Simulation summary

[DFT-r2SCAN] amorphous InGaZnO4, O atom (bonded to 2 Ga and 1 Zn; 3.25 Å from the defect) at an O vacancy (charge 0; the missing O was bonded to 1 Ga and 2 Zn; nearest metals Zn at 1.6 Å, Ga at 1.7 Å, Zn at 1.8 Å, Zn at 2.7 Å and Zn at 3.3 Å) (remark: such values missed their lab check; a learned potential made the glass): ¹⁷O quadrupolar coupling constant C_Q = 5.14 MHz, quadrupole asymmetry parameter η = 0.39